| Formula | Symmetry | Case | Method | Remark | Result | expt. |
|---|---|---|---|---|---|---|
| Ti₂VFe | P4/mmm, No. 123 | - | OFR2 | - | density of states within about 0.4 eV of the Fermi level 1.062 states/eV per atom | - |
| Mg₄PtPdGe₂ | - | slab model of the (11-20) surface, thickness of about 9 Å, with substitution of the outermost Mg by Zn | DFT (r2SCAN) | - | density of states within about 0.2 eV of the Fermi level 0.239 states/eV per atom | - |
| Y3RhAl3Sn2 | P-62m | (10-10) surface, 12.4 Å film | vdW-DF3-opt2 | - | density of states within about 0.2 eV of the Fermi level 0.487 states/eV per atom | - |
| Ti₆ZnBi | Pm-3, No. 200 | Ge-on-Bi substitution, site fraction 1/4 | DFT (r2SCAN) | - | density of states within about 0.4 eV of the Fermi level 1.269 states/eV per atom | - |
| (100)-oriented TiV₆Mn₂ surface | C2/m, No. 12 | d_slab = 8.8 Å | DFT (r2SCAN) | - | density of states within about 0.2 eV of the Fermi level 1.199 states/eV per atom | - |
| VMoSb4 | Cm | Re substituting for Mo, 1 in 6 | optB88-vdW | doubtful: it includes the strain energy of another functional's geometry | substitution energy 1.12 eV | - |
| Sc2VC2 | C2/c | (010) surface, 14.5 Å film | DFT (r2SCAN) | - | density of states within about 0.2 eV of the Fermi level 0.635 states/eV per atom | - |
| (101)-oriented MoIr₅Al₄ surface | P4/mmm, No. 123 | d_slab = 5.7 Å | DFT (r2SCAN) | - | mean distance to the nearest neighbour 2.481 Å; distance between the film's outermost nuclei 5.538 Å; shortest distance between two atoms 2.436 Å | - |
| rock-salt SrO | Fm-3m | Lu substituting for Sr, 1 in 16 | DFT-PBEsol | doubtful: the moment doesn't fit the electron count, so bands are partly filled on this k-mesh | theoretical widest gap near the Fermi level 2.987 eV; theoretical gap between filled and empty levels 0.000 eV | undoped SrO (Fm-3m): band gap 5.7 eV |
| (010)-oriented CoPS surface | P2₁/c, No. 14 | d_slab = 5.3 Å | hybrid DFT (HSE06) | - | theoretical band gap 1.14 eV | bulk CoPS (pyrite-type derivative, tetragonal): band gap 0.4 eV (298 K) |
| MgCoO3 | R-3 | - | r2SCAN+rVV10 | - | largest spin moment on one atom 0.703 μB | - |
| La₂Pt₃NiIn₂ | P3m1, No. 156 | - | BEEF-vdW | doubtful: it includes the strain energy of another functional's geometry | energy of formation -0.77 eV/atom | - |